Calculated properties

Q: What does SG4 give for MoS2SeTe5VW2 [P1] (remark: doubtful: it includes the strain energy of another functional's geometry)?
A: The energy relative to the composition-weighted average of W2Mo2S2Te5Se and W2V2S2Te5Se in their Cm forms is 5.337 meV/atom.